At the B3LYP-D4/C-PCM level, the second TS for breaking the Ge-Ge bond of Ge(GeH$_{3}$)(OH)$_{2}$-GeH$_{3}$ (model cluster for germanium) by OH⁻ in water (2 further explicit waters, etchant at 1 mol/L, associative path; at this point: Ge-Ge breaks) shows a Ge–Ge(leaving group) distance of 3.375 angstrom and an absolute value of the imaginary frequency of 69 cm-1.

At the r²SCAN level, a near-interface V_P at the HfO$_{2}$/InP(001) interface, In-terminated (4.9 Å into the InP from interface 2, the lower cation-terminated (001) face of InP against HfO2, at a site bonded to 4 In) (remark: one site in one model; the same calculation in HSE06 missed its lab check) shows an effective electron correlation energy, U_eff, of the defect in charge state 0 of -0.25 eV, an effective electron correlation energy, U_eff, of the defect in charge state -1 of 0.89 eV and an effective electron correlation energy, U_eff, of the defect in charge state -2 of 0.10 eV.

According to PBEsol ΔSCF on r²SCAN geometries, a Si–Zr defect pair (Si$_{\mathrm{Hf}}$–Zr$_{\mathrm{Hf}}$) in monoclinic HfO$_{2}$ (P2$_{1}$/c) (charge 0, atom: Zr with 7 O at 2.02 to 2.37 Å, part of the defect) (remark: such values missed their lab check, which had only other elements) has a Zr 3d core-level binding energy shift relative to substitutional Zr on the Hf site in charge state 0 of 0.00 eV.

At the rev-vdW-DF2 level, CH$_{2}$CH(ads) → CH$_{2}$(ads) + CH(ads) on mixed-terminated (Hf/N) HfN(100) (remark: not checked against measurements) shows a reaction energy with each species adsorbed separately of 1.19 eV.